First-principles data

r2SCAN meta-GGA gives orthorhombic RuPt₅ [Cmmm, no. 65] a density of states within about 0.4 eV of the Fermi energy of 1.409 states/eV per atom.
r2SCAN meta-GGA predicts that hexagonal Cu₂SnIn [P6̄m2, no. 187] (1:1 superlattice) has a density of states within about 0.4 eV of the Fermi energy of 0.327 states/eV per atom.